First-principles data

compound & case & functional & remark & result \\
\hline
gallium phosphide & complex of a H interstitial defect and a Cd dopant on a Ga site, charge -1, spin 1/2, about C3v symmetry, nucleus: H with 1 P at 1.51 Å, part of the defect and with the most spin & hybrid DFT (HSE06) & this charge is never the stable one & A$_{iso}$(¹H) 316 MHz; electron–nuclear dipolar coupling A$_{dip}$ of ¹H (A∥ = A$_{iso}$ + 2A_dip) 0.90 MHz; spin density integrated over the atom's Voronoi cell 0.180 electrons; N$_s$↑ − N$_s$↓ in the atom's PAW sphere 0.080 electrons \\
gallium arsenide & complex of a Zn dopant on a Ga site and an O dopant on an As site, charge 0, atom: Zn with 3 As at 2.38 Å, part of the defect & HSE06 ΔSCF on r2SCAN geometries & such values missed their lab check, which had only other elements; one k-point can split like atoms by about 0.3 eV & Zn 2p BE shift referenced to the zinc-on-gallium defect with charge -1 0.83 eV \\
the aqueous equilibrium [In(H2O)6]³⁺ + C6H18N4 ⇌ [In(C6H18N4)(H2O)2]³⁺ + 4 H2O & ligand, in any protonation state: triethylenetetramine & PBE0-D3(BJ)/SMD//B3LYP-D4 with 12 explicit outer waters & the same calculation in ωB97M-V/SMD missed its lab check; the method's mean absolute error on like measurements is 3.3 log units & log10 K$_{assoc}$ at T = 25 °C 23.6 \\
a-SiO$_2$ (4.1 OH/nm²) & band of the C-C stretch of CH bonded to two C and Ru (the higher in wavenumber of 2 such; 2 modes per cell) at the reacting site before the step O-H* + O-Ru(C5H5)* → (O)2Ru* + CpH (earlier: RuCp2 binds at O-H and loses Cp as CpH), supercell cross-section 1.5 nm² & DFT-PBEsol & such values missed their lab check in r2SCAN+rVV10; one small patch, and a learned potential made the glass & intensity-weighted harmonic frequency ΣI_iω_i/ΣI_i 1352 cm^-1 \\
a-InGaZnO$_4$ & one Kr atom, energetically preferred site in one glass model, centered 1.2 Å from the nearest atom of the unperturbed network, closest approach Kr–O at 2.70 Å, guest at rest & r2SCAN+rVV10 & a learned potential made the glass; bonds of the glass change & net Bader charge of the krypton atom 0.01 e; Δr$_{max}$ of the host atoms 1.85 angstrom; strain energy of the glass network 0.98 eV; ΔE$_{strain}$ remaining in the host after gas removal 0.38 eV \\
the reaction Si2H6* + F* → SiH3SiH2* + HF* on Ru(0001) precovered with 11.8 F per nm² & 1.02 nm² cell & harmonic transition-state theory on r2SCAN+rVV10//rev-vdW-DF2 & the same calculation in rev-vdW-DF2 missed its lab check on clean surfaces' barriers; an adsorbed state may be short-lived; only an estimate, as no saddle converged & log10 of the reverse rate coefficient in s⁻¹ per surface site at 300 °C, for unit coverages of the reacting species -3.0 \\
bare Pt(111) surface & O atom (in C5MoO5; bonded to C; O-C 1.13 Å) of reacted Mo(CO)6 (split into C5MoO5 (on Pt) and CO (on Pt)), coverage 0.94 × 10¹⁴ cm⁻² & RPBE ΔSCF on r2SCAN+rVV10 geometries & not checked against measurements; other products may be lower; a charge-transfer final state, so the main line may lie higher & O 1s XPS chemical shift (work function of the adsorbate-free surface added) from O bound to C in gas-phase molybdenum hexacarbonyl -1.48 eV \\
AlSb (F-43m) with a substitutional selenium concentration of 1.1×10²¹ cm⁻³ (6.25% of the antimony sublattice) & neutral dopants in a periodic supercell, lattice constants fixed at the undoped r2SCAN+rVV10 values, without SOC & TASK on r2SCAN geometries & not checked against measurements & energy shift on doping of the lowest component of the split conduction band minimum -0.186 eV; spectral weight of the lowest level formed by splitting of the conduction band edge E$_c$ 63 %; ΔE$_C$ on doping, 2nd-lowest sublevel of the split edge 0.066 eV; unfolding weight of the second CBM sublevel in order of increasing energy 31 % \\